We ran rVV10 on triclinic C23H6F10O2S2 [No. 2] (at 1 GPa) (remark: doubtful) and found that its electron effective mass is 5.88 electron masses.

When monoclinic Pb3Sb2O8 [No. 12] (+3% biaxial strain in the (001) plane) is calculated with rev-vdW-DF2, the electron effective mass is 0.36 electron masses.

We ran MS1 on trigonal CsNaTeSe [No. 156] and found that its electron effective mass is 0.42 electron masses.

We ran mBJ on Cu2InGaS4 [I-42m] (at 3 GPa) and found that its electron effective mass is 0.24 electron masses.